SiTiW [P4/nmm], lattice fixed to that of TiVSi / HSE06 / density of electronic states g(E) within roughly 0.2 eV on either side of the Fermi level 0.420 states/eV per atom
Ta2O5 (tantala) [Cmmm] / PBEsol+D3(BJ)-ATM (remark: without LO-TO splitting) / maximum zone-center phonon frequency (no LO-TO splitting) 861 cm-1
ordered LiAl0.5Ga0.5S1.5Se0.5 [P1] / r2SCAN / calculated density 2.867 g/cc / mean NN distance 2.323 angstrom / cell parameter a 5.619 angstrom / b 5.683 angstrom / lattice parameter c 6.514 angstrom / mean bond length at the Ga site for 4-fold coordination 2.316 angstrom
AuCaSi [Pmma] / rSCAN (remark: doubtful: it includes the strain energy of another functional's geometry) / E_f -0.6 eV/atom
AlF6LiRb2 [Fm-3m] / LDA / E_f -3.4 eV/atom
C2MoY [P63/mmc] / HSE06 / E_f -0.2 eV/atom
ZnPtAl5 [P4/mmm] / LDA / E_f -0.3 eV/atom
GaAlNAs [P3m1], at 3 GPa / PBEsol (remark: doubtful) / ρλ along the c-axis 75.97 10⁻¹⁶ Ω m²
Si6Ti2W [C222] / HSE06 / calculated band gap E_g 0.0 eV
ordered TlI0.5Cl0.5 [Amm2], (001) in-plane biaxial strain of -1% / HSE06 / calculated band gap E_g 2.3 eV
MgS4W [P2/c], (100) in-plane biaxial strain of -1.5% / BLYP / strain energy E_s 3.178 meV/atom / average in-plane normal stress (+ tensile, − compressive) -1.558 GPa
ordered Sc0.5In0.5N [R-3m] / PBEsol / m_h* (harmonic average over directions) 0.399 mₑ / shear modulus (VRH average) 110.0 GPa / E_Hill 278.1 GPa / elastic stiffness constant C11 386.8 GPa / elastic stiffness constant C12 114.6 GPa